DFT results

| crystal | space group | system | experiment | functional | result |
|---|---|---|---|---|---|
| Be2P4SiSn | #82 | (001) biaxial strain, ε = +3% | - | r2SCAN | lattice constant a 5.420 Å; lattice constant c 10.30 Å; density 3.170 g/cm³; mean distance to the nearest neighbour 2.258 Å; shortest distance from P to its first shell of neighbours 2.201 Å; longest distance from P to its first shell of neighbours 2.512 Å |
| Al7Cu | #65 | - | - | r2SCAN | lattice constant a 5.543 Å; lattice constant b 7.984 Å; lattice constant c 5.540 Å; density 3.419 g/cm³; mean distance to the nearest neighbour 2.746 Å |
| rock-salt silver monochloride | #225 | - | a = 5.556 Å (rock salt), density 5.56 g/cm³ (cerargyrite, given as specific gravity) | PBEsol | lattice constant a 5.445 Å; density 5.898 g/cm³; mean distance to the nearest neighbour 2.722 Å; mean distance from Cl to its 6 nearest neighbours 2.722 Å |
| Al3As4In3Sb2 | #156 | - | - | HSE06 | lattice constant a 4.284 Å; lattice constant c 20.97 Å; density 4.827 g/cm³; mean distance to the nearest neighbour 2.571 Å; shortest distance from Al to its first shell of neighbours 2.454 Å; longest distance from Al to its first shell of neighbours 2.666 Å |